DFT results

1. Y4AuAsTe2 (space group P2/m): r2SCAN+rVV10 band centre from the Fermi level (filled shells, As 4p) -2.99 eV, electrons per atom (filled shells, Te 5s) 1.6, band centre from the Fermi level (filled shells, Te 5s) -12.30 eV, electrons per atom (filled shells, Te 5p) 4.6, band centre from the Fermi level (filled shells, Te 5p) -3.89 eV
2. Cr3CuO8 (space group No. 12): r2SCAN+U volume 12 Å³/atom
3. TiWNi6 (space group P-6m2): DFT-r2SCAN interband ε2 (0.5 eV) 37, interband ε2 (0.75 eV) 35, interband ε2 (1 eV) 39, interband ε2 (1.25 eV) 41, interband ε2 (1.5 eV) 43, interband ε2 (2 eV) 44
4. LiRh2Si (space group Fm-3m): DFT-r2SCAN states at the Fermi level 0.23 per eV per atom
5. Zn2PdZr2 (space group No. 12): DFT-r2SCAN states at the Fermi level per eV per atom of its element (Zr 4d) 1.31, states at the Fermi level per eV per atom of its element (Pd 4d) 0.27, states at the Fermi level per eV per atom of its element (Zn 3d) 0.020
6. K2Pu2TiS6 (space group C2/m): r2SCAN+rVV10 magnetisation 0.40 T, spin polarisation at Fermi level 100 %
7. GaZr5Sb2 (space group No. 140): DFT-r2SCAN colour CIELAB (L*) 73, colour CIELAB (a*) 2, colour CIELAB (b*) 4, colour CIELAB (C*) 4
8. Sn6AuSe3S2 (space group No. 12): r2SCAN+rVV10 colour CIELAB (L*) 80, colour CIELAB (a*) 1, colour CIELAB (b*) -1, colour CIELAB (C*) 1
9. WZrO4 (space group No. 141): r2SCAN+U mean Bader charge (Zr) 2.72 e, mean Bader charge (W) 2.52 e, mean Bader charge (O) -1.31 e
10. SnInAu2 (space group No. 6): DFT-r2SCAN states at the Fermi level 0.33 per eV per atom
11. Lu2PbSe4 (space group No. 62): DFT-HSE06 calculated least direct gap 2.60 eV, calculated band gap with spin-orbit coupling 1.99 eV, calculated least direct gap with spin-orbit coupling 2.17 eV
12. Ni6CoHf2 (space group No. 12): DFT-r2SCAN formation energy -0.4 eV/atom
13. Mn3C2 (space group No. 167): DFT-r2SCAN formation energy 0.0 eV/atom
14. InCu2Pd5 (space group No. 139): DFT-r2SCAN quadrupole coupling size (In) 62.4 MHz, highest NQR line (In) 10.4 MHz
15. Cu5NiLa2 (space group No. 63): DFT-r2SCAN field gradient Vzz (Ni) 5.75 ×10²¹ V/m², field gradient's asymmetry (Ni) 0.58, quadrupole coupling size (Ni) 22.5 MHz, highest NQR line (Ni) 11.9 MHz
16. AcAgHg (space group P-6m2): DFT-r2SCAN wavelength (dip in reflectance) 410 nm, reflectance (dip in reflectance) 40 %
17. Zn4Au3Ca2Ge (space group No. 115): DFT-r2SCAN plasma frequency 5.00 eV, rms Fermi velocity 6.97 ×10⁵ m/s, resistivity times mean free path 14.7 ×10⁻¹⁶ Ω m², lowest plasma frequency 2.58 eV, highest plasma frequency 5.85 eV, resistivity times mean free path along best axis 10.9 ×10⁻¹⁶ Ω m²
18. Mg2PBr (space group R-3m): DFT-HSE06 calculated least direct gap 2.25 eV, calculated band gap with spin-orbit coupling 1.84 eV
19. Ga3Pt2MgCa2 (space group No. 8): DFT-r2SCAN (remark: metallic, and in good metals electrons carry most of the heat) bulk over shear modulus 2.09, longitudinal sound speed 3.80 km/s, transverse sound speed 2.05 km/s, mean sound speed 2.29 km/s, Debye temperature 251 K, minimum lattice thermal conductivity 0.60 W/(m K)
20. Ca4P2Te (space group I-42d): r2SCAN+rVV10 hole mass (in the ab plane) 0.60 m_e, hole mass (along c) 0.56 m_e
21. wurtz-kesterite SnZnLi2S4, 119Sn Mössbauer spectrum: DFT-r2SCAN isomer shift against CaSnO3 or SnO2 (Sn) 1.29 mm/s, quadrupole splitting (Sn) -0.07 mm/s, field gradient Vzz (Sn) 0.81 ×10²¹ V/m², field gradient's asymmetry (Sn) 0.84
22. Pd9CrNb2 (space group No. 123): DFT-r2SCAN site moments (Nb) 0.11 μB, site moments (Cr) 3.68 μB
23. Co4PdPt4 (space group I4/mmm): DFT-r2SCAN magnetisation 0.91 T, spin polarisation at Fermi level -38 %
24. TiAl10Ba3O20 (space group No. 12): DFT-r2SCAN hole mass (at 24° from [101]) 2.8 m_e, hole mass (along b) 6.0 m_e, hole mass (at 25° from c) 8.0 m_e
25. Fe13Ge3 (space group Pm-3m): DFT-r2SCAN density 8.14 g/cm³
26. Rb2NiBr2Cl2 (space group Cmmm): r2SCAN+U+rVV10 formation energy -1.5 eV/atom
27. Sc2Ni2Zn3 (space group C2/m): DFT-r2SCAN mean Bader basin volume (Sc) 11.4 Å³, mean Bader basin volume (Ni) 17.1 Å³, mean Bader basin volume (Zn) 16.2 Å³
28. InAuAg2Ca4 (space group No. 166): DFT-r2SCAN wavelength (dip in reflectance) 520 nm, reflectance (dip in reflectance) 33 %
29. Nd(HSeO3)(SeO3)·2H2O (space group No. 19): r2SCAN+rVV10 nearest neighbours (H–O) 0.97 Å, nearest neighbours (Se–O) 1.68 Å, nearest neighbours (Nd–O) 2.37 Å
30. AuCeRbSe3 (space group No. 63): r2SCAN+rVV10 volume 28 Å³/atom
31. Ba2PdBi5 (space group I4mm): r2SCAN+rVV10 elastic constant (C11) 60.4 GPa, elastic constant (C12) 38.2 GPa, elastic constant (C13) 20.8 GPa, elastic constant (C33) 47.1 GPa, elastic constant (C44) 16.5 GPa, elastic constant (C66) 6.2 GPa
32. ScPd2Au (space group P4/mmm): DFT-r2SCAN interband ε2 (0.5 eV) 2.7, interband ε2 (0.75 eV) 8.0, interband ε2 (1 eV) 20, interband ε2 (1.25 eV) 28, interband ε2 (1.5 eV) 38, interband ε2 (2 eV) 37